DFT results

compound & symmetry & system & theory & result \\
\hline
Mn4CuC2As & P-6m2 & on the lattice of Mn4AuC2As & r2SCAN & bulk elastic modulus 98 GPa \\
BaHfO$_6$SrV & F$\bar{4}$3m, cubic & spins alternating (111) planes & PBEsol & density of states within about 0.4 eV of the Fermi energy 0.305 states/eV per atom; maximum local spin moment 0.724 μB; energy difference E − E$_{FM}$ (reference initialized as FM) 14.44 meV per V atom \\